Computed values

crystal, space group, functional, cell volume per atom [A^3/atom]
Cu2CoIrS4, Pm, DFT (PBEsol), 16.7